Simulation summary

amorphous InGaZnO4, O atom (bonded to 1 In, 1 Ga and 1 Zn; 3.40 Å from the defect) at an O vacancy holding one H (charge -1; as H on metal; the missing O was bonded to 3 In and 1 Zn; nearest metals Zn at 1.5 Å, Zn at 1.7 Å, Zn at 1.8 Å, Zn at 2.4 Å and Zn at 3.2 Å) by r2SCAN (remark: such values missed their lab check; a learned potential made the glass; metals trap two of the electrons, and in HSE06 such forms are almost never as stable as charge +1; includes a lasting rearrangement of the glass) => quadrupole coupling C_Q of ¹⁷O 4.58 MHz, field-gradient asymmetry η 0.30